compound & space group & theory & result \\
\hline
Lu$_6$IrO$_{12}$ & R-3 & r2SCAN & rms displacement along one axis at 298 K (Lu) 0.066 Å; rms displacement along one axis at 298 K (Ir) 0.052 Å; rms displacement along one axis at 298 K (O) 0.078 Å \\
Au$_2$InGa$_2$ & P6$_3$/mmc & r2SCAN & rms displacement along one axis at 298 K (Au) 0.104 Å; rms displacement along one axis at 298 K (In) 0.109 Å; rms displacement along one axis at 298 K (Ga) 0.108 Å \\
β-Li$_2$TiO$_3$ & - & r2SCAN & rms displacement along one axis at 298 K (Li) 0.122 Å; rms displacement along one axis at 298 K (Ti) 0.080 Å; rms displacement along one axis at 298 K (O) 0.072 Å \\
AgPdInO$_4$ & Imma & r2SCAN & rms displacement along one axis at 298 K (Ag) 0.111 Å; rms displacement along one axis at 298 K (Pd) 0.065 Å; rms displacement along one axis at 298 K (In) 0.081 Å; rms displacement along one axis at 298 K (O) 0.083 Å \\
CsCrP$_2$O$_7$ & P2$_1$/c & r2SCAN+U & rms displacement along one axis at 298 K (Cs) 0.120 Å; rms displacement along one axis at 298 K (Cr) 0.063 Å; rms displacement along one axis at 298 K (P) 0.067 Å; rms displacement along one axis at 298 K (O) 0.096 Å \\
CuAu-I-type MnPd & - & r2SCAN & rms displacement along one axis at 298 K (Mn) 0.075 Å; rms displacement along one axis at 298 K (Pd) 0.071 Å \\
NaSm$_3$GeS$_7$ & P6$_3$ & r2SCAN & rms displacement along one axis at 298 K (Na) 0.096 Å; rms displacement along one axis at 298 K (Sm) 0.087 Å; rms displacement along one axis at 298 K (Ge) 0.082 Å; rms displacement along one axis at 298 K (S) 0.088 Å \\
Sr$_2$ZnCoO$_2$Se$_2$ & P3m1 & r2SCAN & rms displacement along one axis at 298 K (Sr) 0.098 Å; rms displacement along one axis at 298 K (Zn) 0.108 Å; rms displacement along one axis at 298 K (Co) 0.097 Å; rms displacement along one axis at 298 K (O) 0.100 Å; rms displacement along one axis at 298 K (Se) 0.094 Å \\
MgZn$_7$Se$_8$ & F-43m & r2SCAN & rms displacement along one axis at 298 K (Mg) 0.116 Å; rms displacement along one axis at 298 K (Zn) 0.115 Å; rms displacement along one axis at 298 K (Se) 0.100 Å \\
Y$_2$AgAuO$_4$ & P-6m2 & r2SCAN & rms displacement along one axis at 298 K (Ag) 0.139 Å; rms displacement along one axis at 298 K (Y) 0.091 Å; rms displacement along one axis at 298 K (Au) 0.104 Å; rms displacement along one axis at 298 K (O) 0.090 Å \\
Ca(HF$_2$)$_2$ & Fddd & r2SCAN & rms displacement along one axis at 298 K (Ca) 0.098 Å; rms displacement along one axis at 298 K (H) 0.154 Å; rms displacement along one axis at 298 K (F) 0.131 Å \\
Ho$_2$MgSe$_4$ & Fd-3m & r2SCAN+rVV10 & rms displacement along one axis at 298 K (Ho) 0.103 Å; rms displacement along one axis at 298 K (Mg) 0.110 Å; rms displacement along one axis at 298 K (Se) 0.103 Å \\